When Al<sub>2</sub>Sr<sub>3</sub>P<sub>4</sub> (C2/c, monoclinic) is calculated with r2SCAN, the elastic constant (C46) is 2.7 GPa.
We ran HSE06 on C<sub>13</sub>H<sub>18</sub>N<sub>2</sub>O (P2<sub>1</sub>, monoclinic) and found that its calculated band gap is 4.5 eV.
We ran r2SCAN on AlZnKF<sub>6</sub> (Pnma, orthorhombic) and found that its nearest neighbours (Al–F) is 1.79 Å, its nearest neighbours (Zn–F) is 1.93 Å and its nearest neighbours (K–F) is 2.72 Å.
When Ba3Ag3InTe6 (Cmc21) is calculated with r2SCAN+rVV10, the elastic constant (C44) is 13.5 GPa, the elastic constant (C55) is 19.2 GPa and the elastic constant (C66) is 21.5 GPa.
When Ir<sub>5</sub>Ta<sub>4</sub>Hf (P4/mmm, tetragonal) is calculated with r2SCAN, the states at Fermi level with spin-orbit coupling is 0.73 per eV per atom and the cohesive energy with spin-orbit coupling is 7.49 eV/atom.
We ran HSE06 on C<sub>6</sub>H<sub>5</sub>Cl<sub>2</sub>NaO<sub>4</sub>S (P2<sub>1</sub>/c, monoclinic) and found that its calculated band gap is 4.8 eV.
We ran HSE06 on NiCuGe<sub>2</sub>O<sub>6</sub> (C2/c, monoclinic) and found that its sizes of the largest moments within atomic spheres (Ni) is 1.72 μB and its sizes of the largest moments within atomic spheres (Cu) is 0.77 μB.
When Ti<sub>3</sub>NS<sub>3</sub> (P2<sub>1</sub>/m, monoclinic) is calculated with r2SCAN, the mean Bader charge (Ti) is 1.70 e, the mean Bader charge (N) is -1.90 e and the mean Bader charge (S) is -1.07 e.
We ran r2SCAN+rVV10 on GaSc<sub>7</sub>I<sub>12</sub> (R-3, rhombohedral) and found that its field gradient Vzz (Ga) is -0.159 ×10²¹ V/m², its field gradient's asymmetry (Ga) is 0.21, its quadrupole coupling size (Ga) is 0.657 MHz and its highest NQR line (Ga) is 0.331 MHz.
When Zn2Mn9O13 (P-1) is calculated with r2SCAN+U, the elastic constant (C44) is 65.0 GPa, the elastic constant (C55) is 16.1 GPa, the elastic constant (C66) is 53.8 GPa, the elastic constant (C14) is -2.7 GPa, the elastic constant (C15) is 2.4 GPa and the elastic constant (C16) is -46.6 GPa.
When U<sub>3</sub>NaCs<sub>3</sub>S<sub>8</sub> (R-3m, rhombohedral) is calculated with r2SCAN+rVV10, the electron mass (in the ab plane) is 2.8 m_e.
We ran r2SCAN on Nb2WMn (P4/mmm) and found that its width of hyperbolic range is 0.00 eV and its mean interband ε2 from 800 to 2500 nm is 58.